Simulation summary

Compound & Symmetry & System & Method & Remark & Result \\
\hline
Ta$_3$Nb$_2$W & Imma & - & r2SCAN & - & elastic shear modulus 59.1 GPa; Young's modulus E 162 GPa; Poisson's ratio 0.37; density 14.3 g cm⁻³; hydrostatic bulk modulus 208 GPa; elastic anisotropy (universal index) 0.08 \\
NaTmGeO$_4$ & Pnma & - & HSE06 & 4f levels left out & calculated minimum vertical gap between the valence and conduction bands 5.67 eV \\
ZnCr$_2$VO$_6$ & P1 & - & r²SCAN+U & - & avg. Bader charge (Zn) 1.37 e; avg. Bader charge (Cr) 1.89 e; avg. Bader charge (V) 2.18 e; avg. Bader charge (O) -1.22 e \\
NiMn$_3$Sn$_2$(PO$_4$)$_6$ & P1 & - & HSE06 & - & largest unsigned sphere-projected magnetic moment among manganese sites 4.08 μB; largest unsigned sphere-projected magnetic moment among nickel sites 1.73 μB \\
Ca2Ni21B6 & Fm-3m & - & r2SCAN & - & B$_0$ 201 GPa \\
CaY$_2$Rh$_9$ & R$\bar{3}$m & - & r2SCAN & - & Drude plasma frequency 3.62 eV; root-mean-square Fermi velocity 2.97 ×10⁵ m/s; figure of merit ρ$_{0λ}$ 12.3 ×10⁻¹⁶ Ω m²; plasma frequency along the direction where it is lowest 2.93 eV; highest plasma frequency ω$_p$ in any direction 3.92 eV; ρ × λ (best axis) 11.3 ×10⁻¹⁶ Ω m² \\
Sc$_3$Ru$_3$SiSb$_2$ & P$\bar{6}$2m & 121Sb Mössbauer spectrum & r2SCAN & - & δ$_{IS}$ (Sb, rel. to InSb) 2.32 mm/s; e²qQ for Sb 4.00 mm/s; electric field gradient (EFG) V$_{zz}$ at antimony nuclei -9.13 ×10²¹ V/m²; electric field gradient asymmetry η at the antimony nucleus 0.00 \\
SrPdZn$_2$In & Imm2 & - & r2SCAN & - & magnitude of e²qQ/h at the Pd site 51.0 MHz; Pd NQR frequency ν$_{NQR}$ (highest line) 13.7 MHz; electric field gradient (EFG) V$_{zz}$ at indium nuclei -6.01 ×10²¹ V/m²; electric field gradient asymmetry η at the indium nucleus 0.61; magnitude of e²qQ/h at the In site 112 MHz; In NQR frequency ν$_{NQR}$ (highest line) 18.1 MHz \\
Zr$_3$NiGe$_3$ & C2/m & - & r2SCAN & - & heat of formation -0.9 eV per atom \\
Sr3SiO & Pnma & - & r²SCAN+rVV10 & - & b-axis electron effective mass 0.13 mₑ; conduction-band effective mass along a 0.36 mₑ; effective electron mass in the c direction 0.39 mₑ \\
CaCu$_4$Ag & F$\bar{4}$3m & - & r2SCAN & - & B$_0$ 100 GPa \\
KTiVF6 & C2/c & - & r²SCAN+U & - & first-neighbor distance r(Ti–F) 1.98 Å; first-neighbor distance r(V–F) 2.08 Å; first-neighbor distance r(K–F) 2.65 Å \\